First-principles data

Within PBEsol+D3, rutile stannic oxide (P4₂/mnm) (+3.6% biaxial strain in the (110) plane, other dimensions held) is found to have a strain energy per atom of 48.23 meV per atom and an average in-plane stress (tensile positive) of 16.27 GPa. Within r2SCAN, IrGa2 (Immm) (remark: doubtful) is found to have a dimensionless electron–phonon coupling λel-ph of 0.759 and an electronic mean free path at T = 300 K of 6.928 nm. Within r²SCAN+D3(BJ), InSc₂P (C2/m) is found to have an average DOS within approximately ±0.4 eV of the Fermi level of 0.471 states/eV per atom. Bi₃Mg₂As (C2) was studied in SCAN+rVV10, where its formation energy per atom equals -0.13 eV/atom. Cd3ZnSeTe3 (R3m) was studied in r2SCAN, where its formation energy per atom equals -0.60 eV/atom. Y2AlInO6 (Cm) was studied in r2SCAN (remark: doubtful), where its harmonic average of the effective mass of holes over crystal directions equals 2.336 mₑ. ZrSn2O6 (P-31m) was studied in OFR2, where its formation energy per atom equals -2.27 eV/atom. β-tellurium trioxide (-4.5% biaxial strain in the (11-20) plane, other dimensions held) was studied in PBEsol (remark: without LO-TO splitting), where its highest phonon wavenumber at q = 0 (without LO–TO splitting) equals 842 cm^-1. InZnV₄N₂ (P6̄m2) was studied in SevenNet-0 (machine-learned potential), where its bulk modulus K equals 124 GPa. Within GLLB-SC, wurtzite AlN (P63mc) (+0.75% shear strain between [0001] and [1-100]) is found to have a calculated smallest direct gap of 6.539 eV. In experiments on unstrained AlN (2H, P63mc), the band gap is 6.05 eV (direct). BiLiCa (I4/mmm) was studied in PBEsol, where its volume equals 26.9 Å3/atom. A15 vanadium-gallium was studied in HSE06, where its volume equals 13.3 Å3/atom. Al₂LaSi₂ (P3̄m1) was studied in PBEsol, where its average DOS within approximately ±0.2 eV of the Fermi level equals 0.387 states/eV per atom. Au₄Sc (I4/m) was studied in PBEsol+SOC, where its average DOS within approximately ±0.2 eV of the Fermi level equals 0.285 states/eV per atom. Within PBEsol, Mg₃Cd₂S₃Se₂ (Imm2) is found to have a harmonic average of the effective mass of holes over crystal directions of 0.467 mₑ, a VRH shear modulus G of 16.48 GPa, an E_Hill of 44.92 GPa, a Hill-averaged Poisson ratio of 0.363 and a longitudinal acoustic velocity (polycrystalline average) of 4.548 km/s. BaAuAl2Ge (I4mm) was studied in SevenNet-0 (machine-learned potential), where its volume equals 23.0 Å3/atom. Al₂GaIn₂Sb₅ (I4̄m2) was studied in r2SCAN (remark: doubtful), where its relative permittivity εr (electronic contribution, averaged over directions) equals 13.00 and its isotropically averaged refractive index n(λ → ∞) equals 3.605. Ga₂MgSiSb₄ (I4̄2m) was studied in PBEsol, where its bulk modulus K equals 49 GPa. Within TPSS, PdB (I4/mmm) is found to have a volume of 13.5 Å3/atom. CdAg₂GeSe₂Te₂ (C2) was studied in r2SCAN (remark: without LO-TO splitting), where its highest phonon wavenumber at q = 0 (without LO–TO splitting) equals 254 cm^-1. Within HSE06, Ga₃V₂Ti (Cmmm) (+1.2% uniaxial strain along [010]) is found to have a volume of 14.3 Å3/atom. Within HSE06, VNbTa₁₀ (C2/m) is found to have a calculated Eg of 0.00 eV. Within GFN1-xTB (tight binding), PbSn₂Si₅ (P4̄2m) (remark: without LO-TO splitting) is found to have a highest phonon wavenumber at q = 0 (without LO–TO splitting) of 414 cm^-1. Within SG4, AlGaIn₂P₃Sb (Cm) is found to have an energy of mixing ΔE_mix (reference states: In₃AlP₃Sb and Ga₃AlP₃Sb, both in space group R3m) of 10.70 meV per atom.